- gas-phase dissociative ionization e⁻ + HMe-amd → CH3NCCH3⁺ + NHMe + 2 e⁻, parent molecule: N,N'-dimethylacetamidine: B2GP-PLYP-D3(BJ)//ωB97X-D3(BJ) (remark: this method's mean absolute error is over its lab check's limit) reaction threshold energy from thermochemistry at 0 K 9.33 eV
- one Rh atom on a free-standing 1H-MoS2 monolayer with a top-bottom S vacancy pair at the closest possible separation: HSE06+rVV10 on r2SCAN+rVV10 geometries (remark: not checked against measurements) trans-sheet penetration energy barrier measured from the as-landed position 2.85 eV
- gas-phase protolysis IrCp(CO)2 + HI → IrI(CO)2 + CpH: ωB97X-D3(BJ) r(Ir–C) of the reacting bond in the first reactant 2.24 Å, Mayer bond index for the Ir-C bond that reacts in the first reactant 1.81, Hirshfeld charge of Ir in the first reactant 0.04 e, second reactant's reacting H–I bond length 1.61 Å, Mayer bond order of the reacting H-I bond in the second reactant 0.99
- uncovered (111) face of CoSi2 with a terminal silicon–cobalt–silicon trilayer, C atom (bonded to H and 2 C; one of 5 alike) of intact adsorbed aniline, adsorbed at a surface density of 0.91 × 10¹⁴ per cm²: r2SCAN ΔSCF on r2SCAN+rVV10 geometries (remark: its lab check passed, but had no case like this) BE(C 1s) relative to the Fermi edge with single-line experimental calibration 284.46 eV
- CHCCHCHCCH on W(110): detailed balance with unit sticking on rev-vdW-DF2 (remark: this method missed its lab check on binding energies) base-10 logarithm of the desorption rate constant in s⁻¹ at 200 °C -70.7, base-10 logarithm of the desorption rate constant in s⁻¹ at 300 °C -54.8, base-10 logarithm of the desorption rate constant in s⁻¹ at 400 °C -43.6
- bare Si(100), with buckled dimers (p(2×2)), Cl atom (bonded to Si; Cl-Si 2.08 Å; one of 4 alike) of intact adsorbed Si2Cl6, coverage 0.85 per nm²: PBEsol ΔSCF on r2SCAN+rVV10 geometries (remark: its lab check passed, but had no case like this; at best metastable, as a reacted form is lower) Cl 2p3/2 XPS binding energy referred to the vacuum level of the surface before adsorption and calibrated to a single measured peak 204.22 eV
- TaSi2 (tantalum disilicide) in No. 180, neutral vacant Ta site (VTa): PBEsol on r2SCAN geometries (remark: not checked against measurements) E_form vs. elemental bulk Ta 3.29 eV
- Sc-substituted InAs (F-43m, In-site dopant fraction 6.25%, dopant concentration 1.1×10²¹ cm⁻³), neutral dopants in a periodic supercell, lattice constants fixed at the undoped r2SCAN+rVV10 values, without SOC: LAK on r2SCAN geometries (remark: the same calculation in HSE06 missed its lab check) calculated shift in bandgap energy from the undoped to the doped crystal (host-like band edges) 0.333 eV
- wurtzite GaN in P63mc, vacancy of Ga next to interstitial H, charge -2, Cs symmetry, local vibrational mode: the 4th highest of 4, mostly of atoms other than the defect's H, in a phonon gap: r2SCAN (remark: its lab check passed, but had no case like this) harmonic frequency ω 474 cm^-1, harmonic LVM frequency ω after D-for-H substitution at the defect 463 cm^-1, harmonic vibrational frequency with one ¹⁴N atom 1.03 Å from the defect's H replaced by ¹⁵N 463 cm^-1
- Cu_i in amorphous WSi2, largest interstitial voids as initial sites, relaxed, arithmetic mean over sites: RPBE on r2SCAN geometries (remark: not checked against measurements; a learned potential made the glass) solution energy relative to bulk Cu 0.04 eV
- gas-phase reaction CH3C(CH3)NC(CH3)O → CH3C(CH3)N + CH3CO: r2SCAN+rVV10//PBE0-D3(BJ) (remark: not checked against measurements) enthalpy of reaction at 298 K 305.8 kJ mol⁻¹
- H2O adsorbed on hydroxylated MgO(111), with 13.1 bridging OH per nm², molecular adsorption, coverage 1.09 nm⁻²: HSE06-D3//r2SCAN+rVV10 (remark: not checked against measurements) ΔE_ads (negative means binding) -0.49 eV
- SiMe3F adsorbed on fluorinated α-Al2O3(0001), with 15.3 bridging F per nm², molecular adsorption, coverage 0.73 nm⁻²: HSE06-D3//r2SCAN+rVV10 (remark: not checked against measurements) ΔE_ads (negative means binding) -0.39 eV
- O2 molecule at an interstitial site in amorphous InGaZnO with an In:Ga:Zn ratio of 3:1:1, at a void-edge site hosting molecular O2 (S = 1) at q = 0, neither O coordinated to a metal, EF = EC, O2 gas reference: HSE06 (remark: a learned potential made the glass; not checked against measurements, and a related check on crystals missed; without dispersion; one site in one model) E_form, charge state 0 0.79 eV, E_form, charge state -1 0.77 eV, E_form, charge state -2 0.80 eV
- SiO2 (amorphous, dried, strained and exposed Si, free OH: 1.4/nm²), P atom (bonded to 3 H, and to Si of the surface) of intact adsorbed PH3, adsorbed at a surface density of 0.69 × 10¹⁴ per cm²: r2SCAN+rVV10 (remark: one small patch, and a learned potential made the glass; the surface is metastable, as it has a lower form) length of the shortest phosphorus–hydrogen bond 1.40 Å, longest P–H bond length 1.41 Å, d(P–Si_surf) 2.36 Å, vertical position with respect to the top non-H surface atom prior to adsorption 0.6 Å
- CHC* → C2* + H* on Co(0001): harmonic transition-state theory on rev-vdW-DF2 (remark: this method missed its lab check on barriers) log10(kf/s⁻¹) at 200 °C 1.8, log10(kf/s⁻¹) at 300 °C 3.8, log10(kf/s⁻¹) at 400 °C 5.3, log₁₀(k_−1/s⁻¹), reverse step, per site with θ = 1 for each reacting adsorbate, T = 300 °C 7.3